First-principles data

* SnPdCoTi (I-4m2): r²SCAN imaginary part of the interband dielectric function at 0.5 eV 28, imaginary part of the interband dielectric function at 0.75 eV 33, imaginary part of the interband dielectric function at 1 eV 27, imaginary part of the interband dielectric function at 1.25 eV 32, imaginary part of the interband dielectric function at 1.5 eV 26, imaginary part of the interband dielectric function at 2 eV 20
* AuRb2H (Cmcm): r²SCAN+rVV10 shifted to the HSE06 gap a-axis refractive index at 589 nm 2.38, nb(589 nm) 2.72, refractive index nc at 589 nm 2.61
* Cd2TlNaCl6 (C2/c): r²SCAN+rVV10 shortest Cd–Cl bond length 2.47 Å, shortest Na–Cl bond length 2.74 Å, shortest Tl–Cl bond length 3.08 Å
* Ag9Si2O11N (P1): r²SCAN 45 component of the elastic stiffness tensor in Voigt notation -3.2 GPa, 46 component of the elastic stiffness tensor in Voigt notation -1.1 GPa, 56 component of the elastic stiffness tensor in Voigt notation 2.0 GPa